DFT results

PET-OMAD-S (machine-learned potential) run on In₂AlSb₃ [I4̄m2], point defect V_Al⁰, 30-atom cell, from the pure elements finished: energy of formation = 2.16 eV
r2SCAN meta-GGA run on 4H-germanium, point defect V_Ge⁰ (site 2 of 2), 32-atom cell, from the pure elements (remark: doubtful) finished: energy of formation = 2.55 eV
PET-OMat-S (machine-learned potential) run on HfFeGe [P31m], point defect V_Ge⁰ (next to 3 Fe and 6 Hf), 27-atom cell, from the pure elements finished: energy of formation = 2.96 eV
DFT (PBEsol) run on ordered Sn₀.₂₅Ge₀.₁₂₅Si₀.₆₂₅ [R3m], point defect Si_Ge⁰, 32-atom cell, from the pure elements finished: energy of formation = 0.05 eV
PET-MAD-S 1.6 (machine-learned potential) run on ordered TaAs₁.₅P₀.₅ [Cm], point defect V_Ta⁰ (next to 5 As, 3 P and 1 Ta), 36-atom cell, from the pure elements finished: energy of formation = 3.89 eV
DFT (PBEsol) run on In7As6Sb [I-4m2], neutral As-on-In antisite (site 4 of 4), 28-atom cell, from the pure elements finished: energy of formation = 1.38 eV
DFT-LDA run on GeSi3C3Sn [P3m1], neutral Si vacancy (next to 4 C), 32-atom cell, from the pure elements (remark: doubtful: it includes the strain energy of another functional's geometry) finished: energy of formation = 4.38 eV
AM05 run on ordered Sc₀.₆Al₀.₄N [R3̄m], point defect V_Sc⁰ (site 2 of 2), 40-atom cell, from the pure elements (remark: doubtful: it includes the strain energy of another functional's geometry) finished: energy of formation = 9.51 eV
DFT-LDA run on SiO2 [Imma], neutral Si vacancy, 36-atom cell, O-rich (remark: doubtful: it includes the strain energy of another functional's geometry) finished: energy of formation = 7.95 eV
DFT (PBE) run on gallium monophosphide (GaP), point defect P_Ga⁰, 32-atom cell, P-rich (remark: doubtful: the cell isn't fully relaxed) finished: energy of formation = 1.80 eV
SevenNet-0 (machine-learned potential) run on TiNb₂MoN₄ [P2/m], point defect Hᵢ⁰, 32-atom cell, from the pure elements finished: energy of formation = 1.62 eV
DFT (PBEsol) run on sodium trivanadate (NaV₃O₈) [P2₁/m], point defect Vac_O⁰ (site 6 of 8), 48-atom cell, from the pure elements finished: energy of formation = 2.87 eV
PET-OMAD-S (machine-learned potential) run on NbWAl6 [P4/mmm], neutral Nb vacancy, 32-atom cell, from the pure elements finished: energy of formation = 2.47 eV
r2SCAN meta-GGA run on VWMo₂Si₈ [I4̄m2], point defect Vac_Si⁰ (next to 3 Mo, 5 Si and 2 W), 24-atom cell, from the pure elements (remark: doubtful: it includes the strain energy of another functional's geometry) finished: energy of formation = 2.98 eV
PBE+D3(BJ) run on ordered As₂S₁.₅Se₁.₅, point defect As_S⁰ (site 2 of 3) in a sheet, 30-atom cell, from the pure elements finished: energy of formation = 1.36 eV
DFT (PBEsol) run on HgZn₅Se₆ [Pm], point defect V_Zn⁰ (site 1 of 5), 24-atom cell, from the pure elements finished: energy of formation = 2.98 eV